Within HISS, ScRuGa (P-62m) is found to have a density of states within about 0.4 eV of the Fermi level of 0.333 states/eV per atom.
zirconium titanium molybdenum carbide (ZrTiMo2C4) (C2/m, No. 12) was studied in DFT (PBEsol), where its density of states within about 0.2 eV of the Fermi level equals 0.334 states/eV per atom, its shear modulus (Hill average) equals 196.8 GPa, its Young's modulus (Hill average) equals 483.9 GPa, its Poisson's ratio (Hill average) equals 0.230, its longitudinal speed of sound in a polycrystal equals 8.710 km/s and its transverse speed of sound in a polycrystal equals 5.161 km/s.
Gallium incorporated on the tin sublattice (7-fold site) in intermetallic Pd2NiSn4 (R-3m, No. 166) (1 of 16 replaced) was studied in hybrid DFT (HSE06), where its substitution energy equals -0.31 eV.
intermetallic AgCu9 (Pmmm, No. 47) was studied in hybrid DFT (HSE06) (remark: doubtful: it includes the strain energy of another functional's geometry), where its formation energy equals 0.04 eV/atom.
Ruthenium incorporated on the copper sublattice in orthorhombic SrCuO2 (1 of 8 replaced) was studied in hybrid DFT (HSE06), where its density of states within about 0.4 eV of the Fermi level equals 0.077 states/eV per atom and its largest spin moment on one atom equals 1.907 μB.
Pb2SnSeTe2 (P3m1, No. 156) was studied in DFT (PBEsol), where its calculated band gap equals 0.21 eV.
Selenium incorporated on the chlorine sublattice (site 1 of 3) in Cs2Sn2Cl5I (Amm2, No. 38) (1 of 20 replaced) was studied in hybrid DFT (HSE06) (remark: doubtful), where its calculated widest gap near the Fermi level equals 1.365 eV.
Within PET-OMAD-S (machine-learned potential), intermetallic IrIn3 (Pnma, No. 62) is found to have a volume of 20.5 Å³/atom.
Al substituting for Pb (site 1 of 2) in PbCdSe2 (C2/m) (1 in 12) was studied in DFT (r2SCAN), where its lattice constant a equals 7.220 Å, its lattice constant b equals 4.204 Å, its lattice constant c equals 27.26 Å, its mean distance from the doped site to its 6 nearest neighbours equals 2.645 Å and its change in volume per atom equals -1.132 %.
Within hybrid DFT (HSE06), the (101) surface plane of intermetallic La3Zn2 (I4/mmm, No. 139) (film 7.3 angstroms in thickness) is found to have a density of states within about 0.2 eV of the Fermi level of 0.671 states/eV per atom.
Within optPBE-vdW, lead incorporated on the aluminum sublattice in G-phase MnAl12 (1 of 24 replaced) is found to have a density of states within about 0.4 eV of the Fermi level of 0.323 states/eV per atom.
Within DFT (PBEsol), chlorine incorporated on the sulfur sublattice (site 1 of 3) in wurtzite-stannite CZGS (Pmn21, No. 31) (1 of 16 replaced) is found to have a net spin moment of the cell of 0.996 μB and a largest spin moment on one atom of 0.167 μB.
Within DFT (r2SCAN), hafnium niobium germanide (HfNb2Ge) (Cmcm, No. 63) is found to have a volume of 18.2 Å³/atom.
A neutral interstitial oxygen atom in intermetallic Fe2Pd3Ni3 (Pmmm, No. 47) (relative to the pure elements, supercell of 32 atoms) was studied in DFT (PBEsol), where its formation energy equals 0.17 eV.
Within hybrid DFT (HSE06), Rh3PtAl4 (P4/mmm) (remark: doubtful: it includes the strain energy of another functional's geometry) is found to have a formation energy of -1.28 eV/atom.
Within HISS, the (100) surface plane of intermetallic MnFe2Ni (I4/mmm, No. 139) (film 5.2 angstroms in thickness) is found to have a calculated band gap of 0.00 eV.